DFT results

- α′-CoFe: r²SCAN+SOC N(E) within ~0.2 eV of E<sub>F</sub> 0.362 states/eV per atom, largest atomic spin magnetic moment 3.038 μB, largest orbital moment magnitude on any atom 0.060 μB [measured: ordered moment 3 μB (CuZn type, for Fe, ordered state)]
- LaPdNiZn (space group R3m, #160): WC N(E) within ~0.2 eV of E<sub>F</sub> 0.493 states/eV per atom, mean magnitude of the group velocity on the Fermi surface 4.401 10⁵ m/s
- TaMo5Pt2 (space group P-4m2): LDA N(E) within ~0.2 eV of E<sub>F</sub> 1.084 states/eV per atom
- HfTi<sub>2</sub>VN<sub>4</sub> (space group P3m1, #156): HISS N(E) within ~0.2 eV of E<sub>F</sub> 0.318 states/eV per atom
- AgErTe<sub>2</sub> (space group R-3m, #166): r²SCAN (remark: doubtful: the cell isn't fully relaxed) N(E) within ~0.2 eV of E<sub>F</sub> 1.163 states/eV per atom, mean magnitude of the group velocity on the Fermi surface 0.437 10⁵ m/s, spin polarisation near the Fermi level -92.38 %, largest atomic spin magnetic moment 2.822 μB
- Zr<sub>2</sub>PdIn (space group P4/mmm, #123): HSE06 N(E) within ~0.2 eV of E<sub>F</sub> 0.629 states/eV per atom, mean magnitude of the group velocity on the Fermi surface 4.431 10⁵ m/s
- WPtAg (space group P4/nmm), -2.4% biaxial strain in the (001) plane: TM N(E) within ~0.2 eV of E<sub>F</sub> 0.483 states/eV per atom, strain energy per atom 24.46 meV/atom, ⟨σ<sub>∥</sub>⟩ (tension positive) -9.652 GPa
- ReFeB<sub>2</sub> (space group Amm2, #38): r²SCAN N(E) within ~0.2 eV of E<sub>F</sub> 0.443 states/eV per atom, mean magnitude of the group velocity on the Fermi surface 4.132 10⁵ m/s, spin polarisation near the Fermi level -17.41 %, largest atomic spin magnetic moment 2.163 μB
- Ti<sub>2</sub>MoPt (space group Fm-3m, #225): LDA N(E) within ~0.2 eV of E<sub>F</sub> 0.413 states/eV per atom, mean magnitude of the group velocity on the Fermi surface 3.327 10⁵ m/s
- Pt<sub>7</sub>Al (space group Fm-3m, #225), on the lattice of Ir7Al: PBEsol (remark: doubtful) N(E) within ~0.2 eV of E<sub>F</sub> 0.967 states/eV per atom
- Ti<sub>4</sub>C<sub>5</sub> (space group I4/m, #87), on the lattice of Ti4N5: r²SCAN+SOC N(E) within ~0.2 eV of E<sub>F</sub> 0.344 states/eV per atom
- TiNbMoCo (space group F-43m, #216): LDA N(E) within ~0.2 eV of E<sub>F</sub> 0.677 states/eV per atom, largest atomic spin magnetic moment 0.000 μB
- La<sub>2</sub>Ni<sub>2</sub>GeP (space group P-6m2, #187): PBEsol N(E) within ~0.2 eV of E<sub>F</sub> 0.625 states/eV per atom, G<sub>VRH</sub> 40.34 GPa, Hill Young's modulus E<sub>H</sub> 107.5 GPa, single-crystal elastic constant C11 166.6 GPa, single-crystal elastic constant C12 101.2 GPa, single-crystal elastic constant C13 71.85 GPa
- TiAu5 (space group Cmmm), at 15 GPa: LDA N(E) within ~0.2 eV of E<sub>F</sub> 0.808 states/eV per atom, spin polarisation near the Fermi level 12.68 %, largest atomic spin magnetic moment 0.243 μB
- LaNiGa (space group P-6m2): rSCAN N(E) within ~0.2 eV of E<sub>F</sub> 0.747 states/eV per atom, mean magnitude of the group velocity on the Fermi surface 4.325 10⁵ m/s
- InB3Sb4 (space group P-4m2): HSE06 N(E) within ~0.2 eV of E<sub>F</sub> 0.028 states/eV per atom
- InBSb<sub>2</sub> (space group P-4m2, #115), -1% uniaxial strain along [100]: r²SCAN N(E) within ~0.2 eV of E<sub>F</sub> 0.080 states/eV per atom, strain energy per atom 0.720 meV/atom, uniaxial stress (tension positive) -0.844 GPa
- TiNbGe (space group Pmmn, #59): optB88-vdW N(E) within ~0.2 eV of E<sub>F</sub> 0.697 states/eV per atom
- Ir<sub>2</sub>Si (space group P-62m, #189), on the lattice of Pt2Si: LDA N(E) within ~0.2 eV of E<sub>F</sub> 1.154 states/eV per atom
- LaPt4Zn2 (space group I4/mmm): AM05 N(E) within ~0.2 eV of E<sub>F</sub> 0.493 states/eV per atom
- ZrNiCuAl (space group F-43m, #216), +1.5% biaxial strain in the (001) plane: PBEsol N(E) within ~0.2 eV of E<sub>F</sub> 0.455 states/eV per atom, mean magnitude of the group velocity on the Fermi surface 3.664 10⁵ m/s, strain energy per atom 3.194 meV/atom, ⟨σ<sub>∥</sub>⟩ (tension positive) 2.565 GPa
- TaAu3 (space group P4/nmm): PBEsol N(E) within ~0.2 eV of E<sub>F</sub> 0.687 states/eV per atom
- CoPd<sub>2</sub>Ni (space group P4/mmm, #123): MS0 (remark: doubtful: the cell isn't fully relaxed) N(E) within ~0.2 eV of E<sub>F</sub> 1.349 states/eV per atom, mean magnitude of the group velocity on the Fermi surface 2.577 10⁵ m/s, spin polarisation near the Fermi level -81.10 %, largest atomic spin magnetic moment 2.217 μB
- Sn<sub>3</sub>SSe<sub>3</sub>Te<sub>2</sub> (space group P3m1, #156), on the lattice of Zr3SSe3Te2: r²SCAN N(E) within ~0.2 eV of E<sub>F</sub> 0.220 states/eV per atom
- TiAgCu (space group I4mm, #107): WC N(E) within ~0.2 eV of E<sub>F</sub> 0.608 states/eV per atom, mean magnitude of the group velocity on the Fermi surface 2.383 10⁵ m/s, spin polarisation near the Fermi level 2.07 %, largest atomic spin magnetic moment 0.343 μB
- Y<sub>4</sub>NiCu<sub>3</sub> (space group P4/mmm, #123), on the lattice of Sc4NiCu3: r²SCAN+rVV10 N(E) within ~0.2 eV of E<sub>F</sub> 0.562 states/eV per atom
- Eu<sub>4</sub>SSe<sub>2</sub>Te (space group Cmmm, #65): LDA+U N(E) within ~0.2 eV of E<sub>F</sub> 0.039 states/eV per atom, spin polarisation near the Fermi level 99.17 %, largest atomic spin magnetic moment 6.737 μB
- BaCu<sub>4</sub>As<sub>2</sub> (space group Cmmm, #65), +2.4% biaxial strain in the (100) plane: HSE06 N(E) within ~0.2 eV of E<sub>F</sub> 0.258 states/eV per atom, ⟨σ<sub>∥</sub>⟩ (tension positive) 3.073 GPa
- TaRu<sub>4</sub>Al<sub>3</sub> (space group Pmmm, #47): PBEsol N(E) within ~0.2 eV of E<sub>F</sub> 0.579 states/eV per atom, G<sub>VRH</sub> 116.3 GPa, Hill Young's modulus E<sub>H</sub> 299.4 GPa, VRH Poisson's ratio 0.286, v<sub>L</sub> (polycrystal) 6.232 km s⁻¹, polycrystalline shear wave velocity 3.409 km s⁻¹
- InB<sub>4</sub>P<sub>5</sub> (space group R3m, #160): r²SCAN N(E) within ~0.2 eV of E<sub>F</sub> 0.169 states/eV per atom
- A15 V3Ge (space group Pm-3n): r²SCAN N(E) within ~0.2 eV of E<sub>F</sub> 1.413 states/eV per atom
- TiCu<sub>2</sub>Al (space group Fm-3m, #225), +3% uniaxial strain along [110], other dimensions held: HSE06 N(E) within ~0.2 eV of E<sub>F</sub> 0.349 states/eV per atom, mean magnitude of the group velocity on the Fermi surface 6.249 10⁵ m/s, strain energy per atom 8.969 meV/atom, uniaxial stress (tension positive) 6.828 GPa